We ran transition-state theory on r²SCAN+rVV10 on the etch step (*O)SiF3 + CF3(g) → *O• + SiF3(CF3)(g) (CF3• breaking the last Si-O back bond, from the Si side; once the site has reacted with 1 HF) on non-crystalline SiO2 with 4.1 F atoms per square nanometre (starting geometry around one Si atom: Si-F bonds of 1.56, 1.56 and 1.57 Å, Si-O bond of 1.60 Å, in a cell of 1.45 nm²) (remark: this method missed its lab check on barriers; one patch of a glass that a learned potential made; one site of one small amorphous model; semilocal DFT tends to lower or remove radicals' barriers; the products lie above the transition state; the surface is metastable, as it has a lower form) and found that its log10 of the reaction rate per free site (s⁻¹) from the gas at 1 Torr and 25 °C is -41.0, its log10 of the reaction rate per free site (s⁻¹) from the gas at 1 Torr and 250 °C is -22.8, its log10 of the reaction rate per free site (s⁻¹) from the gas at 1 Torr and 600 °C is -12.9, its base-10 logarithm of the forward rate constant in s⁻¹ at 25 °C, with the adsorbed state as the initial state is -36.3, its base-10 logarithm of the forward rate constant in s⁻¹ at 250 °C, with the adsorbed state as the initial state is -15.8 and its base-10 logarithm of the forward rate constant in s⁻¹ at 600 °C, with the adsorbed state as the initial state is -4.8.